Simulation summary

Compound	Space group	System	Method	Remark	Result
Ca(NH2)2	P21/c	free holes	HSE06+SOC	-	maximum PF/τ at 300 K 27 ×10¹⁰ W/(m K² s); maximum PF/τ at 600 K 53 ×10¹⁰ W/(m K² s); maximum PF/τ at 900 K 61 ×10¹⁰ W/(m K² s)
Co2(AsO4)Cl	P21/m	at 600 K	r2SCAN+U	-	50% quantile of the κL-weighted phonon frequency distribution for a 100 nm grain size 61 cm^-1; 90% quantile of the κL-weighted phonon frequency distribution for a 100 nm grain size 188 cm^-1
NH4(HF)3F	R3c	-	r2SCAN+rVV10	without LO-TO splitting	maximum zone-center phonon frequency (no LO-TO splitting) 3420 cm^-1
La3CoSiS7	P63	-	r2SCAN and HSE06	-	high-frequency relative permittivity 6.32; ionic permittivity 9.72; index of refraction (n) 2.51; refractive index anisotropy (Δn) 0.018; sub-bandgap reflectance 0.186; high-frequency polarizability α∞ 40.7 Å³ per formula unit
ordered Mg0.2Cd0.8Te	R3m	-	r2SCAN+rVV10 and r2SCAN	-	Raman shift Δν̃ of the most intense peak 57 cm^-1; percentage contribution of the strongest mode to the total integrated Raman intensity 25; Raman efficiency dS/dΩ of the most intense line 87 ×10⁻⁹ per cm per sr; Raman scattering efficiency integrated over the whole spectrum 350 ×10⁻⁹ per cm per sr; isotropic average of the electronic dielectric tensor 6.89
TbCu(SO4)(OH)3	Pnma	-	r²SCAN	-	√⟨u²⟩ per Cartesian component for Tb at 0 K 0.032 Å; √⟨u²⟩ per Cartesian component for Cu at 0 K 0.045 Å; √⟨u²⟩ per Cartesian component for H at 0 K 0.135 Å; √⟨u²⟩ per Cartesian component for S at 0 K 0.042 Å; √⟨u²⟩ per Cartesian component for O at 0 K 0.064 Å
KTiPSe5	C2/m	-	HSE06+SOC	-	conductivity-to-relaxation-time ratio (undoped, most conductive direction, 900 K) 0.00080 ×10¹⁸ per Ω m s; second-highest principal conductivity over scattering time at 900 K without doping 0.00033 ×10¹⁸ per Ω m s; undoped conductivity-to-relaxation-time ratio in the third most conductive principal direction at 900 K 0.00012 ×10¹⁸ per Ω m s
B2S2O9	C2	free holes	r2SCAN+SOC	-	thermopower at 300 K for a doping level of 1e+18 cm⁻³ 710 μV K⁻¹; thermopower at 300 K for a doping level of 1e+19 cm⁻³ 512 μV K⁻¹; thermopower at 300 K for a doping level of 1e+20 cm⁻³ 317 μV K⁻¹; thermopower at 300 K for a doping level of 1e+21 cm⁻³ 144 μV K⁻¹